First-principles data

We ran r2SCAN on a (100) slab of Ta2O5 in Pmmn (Ta2O5-terminated, with Ta2O5 beneath) and found that its filled surface-state level above Ev is 0.40 eV and its tensile surface stress τ averaged over in-plane directions is 3.7 N/m. When substitutional Co on the Si site (Co_Si) in Si2(CN2)N2 in Aea2 (chemical potentials set by the host's decomposition products) is calculated with r2SCAN with HSE06 band edges (remark: further charges may be stable), the energy of defect formation with the Fermi level at the gap centre is 1.47 eV.